{"formula": "Si: silicon with 3 H added, structure 58434e", "xc": "Our DFT code (PBEsol)", "ΔE vs. initial structure [eV]": -0.70}
{"formula": "Ti₄Co₂Ga₁₆H", "sg": "I4mm", "case": "spin polarization neglected", "xc": "r2SCAN", "density ρ [g/cm3]": 7.07, "E_coh per atom [eV atom⁻¹]": 3.57, "total density of states (TDOS) at EF [per eV per atom]": 0.343}
{"formula": "Pt₂TiSn", "sg": "Fm3̄m", "case": "(111) slab, different surface termination", "xc": "r2SCAN+rVV10", "remark": "perhaps lowered by a distortion", "E_surf [J/m²]": 1.38}
{"formula": "20 µm of 3C-Ga3InN4, doped to 2e15 cm⁻³", "xc": "PBE electron-phonon scattering with PBE bands corrected to HSE06, in an energy-diffusion equation", "drift velocity of electrons at breakdown [10⁷ cm/s]": 1.03}
{"formula": "In₂GaAlO₆", "sg": "Pm", "xc": "r2SCAN", "atomic volume [Å³/atom]": 11.2}
{"formula": "InP containing 1.2×10¹⁵ zinc atoms per cm³ and subjected to +0.56% strain", "xc": "VASP (r2SCAN)", "binding energy [meV]": 38.5, "root-mean-square radius [nm]": 2.62, "dopant freeze-out temperature [K]": 74.5}
{"formula": "SrYSi4N7", "sg": "P63mc", "xc": "DD-r2SCANH with spin-orbit coupling", "Eg^dir − Eg (DD-r2SCANH) [eV]": 0.16}
{"formula": "CsZn₂As₂", "sg": "I4/mmm", "xc": "r2SCAN+rVV10", "formation energy [eV atom⁻¹]": -0.45}
{"formula": "W₆Mo₂ReGa", "sg": "P4/nmm", "xc": "r2SCAN", "atomic volume [Å³/atom]": 15.6}
{"formula": "LaHSe", "sg": "P6₃/mmc", "case": "(101̄2) slab", "xc": "r2SCAN+rVV10", "E_surf [J/m²]": 1.07}
{"formula": "Tl₂MgS₂", "sg": "Ibam", "case": "(130) slab", "xc": "r2SCAN+rVV10", "E_surf [J/m²]": 0.37}
{"formula": "HfN metal gate on 1.8 nm HfO₂ over a 0.7 nm SiO₂ interlayer (1 N incorporated in the O plane, 2 C in the second plane)", "xc": "Our DFT code (LDA)", "Vth [V]": -0.146, "log10 of the gate leakage J_leak [A/cm²]": -2.00, "channel sheet charge density [10¹²/cm²]": 13.6, "Φm,eff [eV]": 4.06, "separation work [J/m²]": 6.01}
{"formula": "Pb2BiF7", "sg": "Cm", "xc": "r2SCAN", "density ρ [g/cm3]": 8.02, "energy above the convex hull of competing phases [meV/atom]": 41, "E_coh per atom [eV atom⁻¹]": 3.96}
{"formula": "Ru(0001)-supported Pd₃Au with an intermediate iridium layer", "xc": "RPBE with the computational hydrogen electrode", "oxygen reduction overvoltage [V]": 0.461}
{"formula": "K₂SiH₃Br", "sg": "R3m", "xc": "PBE", "magnetic moment [μB/atom]": 0.00}
{"formula": "AgSbP₁₄", "sg": "Pnma", "xc": "r2SCAN", "magnetic moment [μB/atom]": 0.00}
{"formula": "Hf₈Cu₁₆Si₁₆H", "sg": "Cm", "case": "spin polarization neglected", "xc": "r2SCAN", "atomic volume [Å³/atom]": 13.8}
{"formula": "SnSi₁₀N₁₂", "sg": "I4̄3m", "xc": "r2SCAN", "atomic volume [Å³/atom]": 12.0}
{"formula": "LuNiSn", "sg": "Pnma", "case": "(210) slab", "xc": "RPBE", "final-state energy EFS for CH₄ dissociation (adjacent fragments, RPBE) [eV]": -0.09}
{"formula": "Nb₃Os₂CuSn₃", "sg": "Imm2", "xc": "r2SCAN", "magnetic moment [μB/atom]": 0.00}
{"formula": "Rh overlayer on Pt/Ru(0001)", "xc": "Our DFT code (PBE)", "d-band centroid [eV]": -1.67, "minimum energy change for swapping with a second-layer atom [eV]": -0.65, "oxygen reduction overvoltage [V]": 1.35, "overpotential η of hydrogen evolution [V]": 0.52, "dissolution potential U_diss [V]": 0.603}
{"formula": "HO–Si(O)–S–Si–SH dimers at +0.5% strain", "xc": "PBE", "E_strain + E_steric [eV per dimer]": 1.03, "ionization energy EI [eV]": 5.02}
{"formula": "K₂Se₂S", "sg": "Cmc2₁", "xc": "HSE06", "calculated band-gap energy [eV]": 1.80}
{"formula": "GaP–AlP alloy (5% AlP) doped with Zn to 10^15.15 cm⁻³, grown at 1000 °C, anion share 0.55 and a hydrogen partial pressure of 10^−1 bar, with a post-growth anneal at 475 °C", "xc": "VASP (PBEsol)", "decimal logarithm of the hole number density per cubic centimetre": 15.13, "log₁₀(solubility/cm⁻³)": 20.53, "supersaturation of the dopant [eV]": -1.88}